## (101) Ru5 Si4 Ta1 surface [P4/mmm, No. 123], 11.4 Å thick film
SG4 results
N(E) within ~0.2 eV of E_F: 0.459 states/eV per atom

## BaYZn2Ge2 [P-3m1]
rev-vdW-DF2 results
N(E) within ~0.2 eV of E_F: 0.596 states/eV per atom

## (110) Mg1 Pt8 surface [I4/mmm, No. 139], 11.7 Å thick film
rev-vdW-DF2 results
N(E) within ~0.2 eV of E_F: 1.118 states/eV per atom

## (100) Sn1 Te3 surface [P4/nmm, No. 129], 6.6 Å thick film
DFT (PBEsol) results
N(E) within ~0.2 eV of E_F: 0.286 states/eV per atom

## (110) Ca1 Mg2 Y3 surface [P4/mmm, No. 123], 10.6 Å thick film
DFT (r2SCAN) results
N(E) within ~0.2 eV of E_F: 1.297 states/eV per atom

## (010) C1 Nb1 V2 surface [Cmcm, No. 63], 8.8 Å thick film
DFT (r2SCAN) results
N(E) within ~0.2 eV of E_F: 0.822 states/eV per atom

## Ga4 Mn5 V1 [P4/mmm, No. 123]
DFT (LDA) results
N(E) within ~0.2 eV of E_F: 0.747 states/eV per atom
electron spin polarization in an energy window around E_F: -37.88 %
largest local magnetic moment (spin contribution): 2.341 μ_B

## (110) Ru1 Ti1 V2 surface [F-43m, No. 216], 8.5 Å thick film
DFT (r2SCAN) results
N(E) within ~0.2 eV of E_F: 1.178 states/eV per atom

## (110) Mo3 Ta1 Ti2 surface [P4mm, No. 99], 8.9 Å thick film
r2SCAN+SOC results
N(E) within ~0.2 eV of E_F: 0.931 states/eV per atom

## In1 La1 Zn2, film, in (001) orientation,, thickness: approx. 8 Å, indexing: ordered cell
DFT (PBEsol) results
N(E) within ~0.2 eV of E_F: 0.679 states/eV per atom

## (111) Br6 Cs2 Tc1 surface [Fm-3m, No. 225], 12.1 Å thick film
mBEEF results
N(E) within ~0.2 eV of E_F: 1.707 states/eV per atom

## (001) Nb1 Pd6 Pt2 surface [C2/m, No. 12], 17.7 Å thick film
r2SCAN+D3(BJ) results
N(E) within ~0.2 eV of E_F: 0.812 states/eV per atom